{"formula": "β-Si₃N₄", "case": "+2.25% shear strain between [0001] and [1-100]", "xc": "DFT-r2SCAN", "static dielectric constant": 7.7, "experiment": "unstrained Si3N4 (β, P63/m): static permittivity = 7.9 (ceramic, 298 K)"}